Computed values

formula  symmetry  method  remark  ΔE_mix vs. I4/mmm SrPd2Ge2 and I4/mmm SrAu2Ge2 [meV atom⁻¹]
SrPdAuGe2  F222  vdW-DF-cx  doubtful: it includes the strain energy of another functional's geometry  4.484